First-principles data

With r2SCAN, we obtain for FeCu<sub>4</sub>Ge<sub>2</sub>S<sub>7</sub> (C2, monoclinic) a total magnetic moment per atom of 0.00 μB/atom.
With r2SCAN, we obtain for CuHfSi (Pnma, orthorhombic) an atomic volume of 15.0 A^3/atom.
With PBE, we obtain for hP16-WB<sub>3</sub> an enthalpy of formation of -0.30 eV atom⁻¹.
With PBEsol, we obtain for ZnIr<sub>2</sub>Co (P-6m2, hexagonal) a maximum local magnetic moment of 1.70 μB, a μ<sub>0M</sub> of 0.00 T, a magnitude of the spin polarisation of the Fermi-level density of states of 0.0 % and an E(lowest non-FM order) − E(FM) of -40 meV per magnetic atom.
With r²SCAN+rVV10, we obtain for SnClF (R-3, rhombohedral) an enthalpy of formation of -1.77 eV atom⁻¹.
Calculations on CuOs<sub>2</sub>Ta<sub>5</sub> (R-3m, rhombohedral) with PBE yield an atomic volume of 16.4 A^3/atom.
Calculations on CoTiO<sub>5</sub>H<sub>3</sub> (Cm, monoclinic) with r²SCAN+rVV10 yield a total magnetic moment per atom of 0.00 μB/atom.
Calculations on Au<sub>2</sub>LiF<sub>6</sub> (C2/c, monoclinic) with r2SCAN yield a computed minimum direct band gap of 0.97 eV.
With r2SCAN, we obtain for K4Fe2O3 (Ama2) an atomic volume of 21.4 A^3/atom.
Calculations on RhEuH<sub>2</sub> (P4/mmm, tetragonal) with r2SCAN yield an enthalpy of formation of -0.60 eV atom⁻¹.
With r2SCAN, we obtain for KSbO2 (C2/c) a calculated density of 4.26 g/cm3 and an E<sub>compound</sub> − E<sub>competing</sub> phases of -38 meV per atom.
With r2SCAN, we obtain for PbPdRb (F-43m, cubic) an enthalpy of formation of -0.15 eV atom⁻¹.
Calculations on V11Ga5 (I422) with PBE yield a bulk modulus B of 160 GPa.
Calculations on TiRb<sub>2</sub>F<sub>6</sub> (P6<sub>3</sub>mc, hexagonal) with r2SCAN yield a total magnetic moment per atom of 0.00 μB/atom.
Calculations on Sn<sub>2</sub>MgP<sub>2</sub> (R-3m, rhombohedral) with rev-vdW-DF2 yield an enthalpy of formation of -0.27 eV atom⁻¹.
Calculations on BaThBr6 (Pmma) with r²SCAN+rVV10 yield a total magnetic moment per atom of 0.00 μB/atom.
With r2SCAN, we obtain for Li5Mn4Sb4 (P4mm) an atomic volume of 20.7 A^3/atom.
With the free ion's multiplets, we obtain for Heusler SnNi<sub>2</sub>Yb an effective paramagnetic moment μ<sub>eff</sub> of the isolated f-electron ion at 300 K of 4.5 μB.
Calculations on RhYP (P-62m, hexagonal) with r2SCAN yield an atomic volume of 17.1 A^3/atom.
Calculations on BiLuBa<sub>2</sub>O<sub>6</sub> (Fm-3m, cubic) with PBE yield a total magnetic moment per atom of 0.00 μB/atom.
Calculations on Li<sub>6</sub>NBr<sub>3</sub> (Fm-3m, cubic) with r2SCAN yield an enthalpy of formation of -1.18 eV atom⁻¹.
Calculations on AuCu<sub>2</sub>Sr<sub>3</sub>As<sub>3</sub> (Cmcm, orthorhombic) with r²SCAN+rVV10 yield a total magnetic moment per atom of 0.00 μB/atom.
With r2SCAN, we obtain for YbBO<sub>3</sub> (R-3c, rhombohedral) (remark: the magnetic order is undecided) a total magnetic moment per atom of 0.20 μB/atom.
With rev-vdW-DF2, we obtain for Ta2TeSe3 (P3m1) an atomic volume of 23.3 A^3/atom.
With HSE06, we obtain for CdBa<sub>2</sub>Sb<sub>2</sub> (Cmc2<sub>1</sub>, orthorhombic) a computed minimum direct band gap of 1.05 eV.
With r2SCAN, we obtain for Al<sub>4</sub>Ni<sub>2</sub>Co (P4/mmm, tetragonal) a calculated density of 5.16 g/cm3, a cohesive energy of 4.62 eV atom⁻¹ and a DOS at E<sub>F</sub> of 0.309 per eV per atom.
With r2SCAN, we obtain for Fe<sub>4</sub>BaKO<sub>8</sub> (R3, rhombohedral) a total magnetic moment per atom of 0.05 μB/atom.
Calculations on AuBiO<sub>2</sub> (C2/c, monoclinic) with HSE06 yield a computed minimum direct band gap of 2.46 eV.
With vdW-DF3-opt2, we obtain for Ca2ReAlP2 (Ibam) an atomic volume of 18.2 A^3/atom.
With r²SCAN+U+rVV10, we obtain for MnCsBr<sub>3</sub> (P6<sub>3</sub>/mmc, hexagonal) a calculated density of 4.42 g/cm3 and an E<sub>compound</sub> − E<sub>competing</sub> phases of -32 meV per atom. Experimentally, MnCsBr3 (P63/mmc) has a density of 4.34 g/cm³ (CsNiCl3 type, X-ray density).
With r2SCAN, we obtain for Ti2CoCu (P3m1) a calculated density of 6.53 g/cm3, an E<sub>compound</sub> − E<sub>competing</sub> phases of 52 meV per atom, a cohesive energy of 4.72 eV atom⁻¹ and a DOS at E<sub>F</sub> of 0.45 per eV per atom.
Calculations on LiMn2Cr3O8 (R3m) with PBE+U yield a calculated density of 4.39 g/cm3.